First-principles data

| Crystal | Space group | Functional | States at the Fermi level [per eV per atom] |
|---|---|---|---|
| tetragonal Ir2NiGa | #123 | r²SCAN | 0.57 |
| monoclinic FePt | #12 | r²SCAN | 0.65 |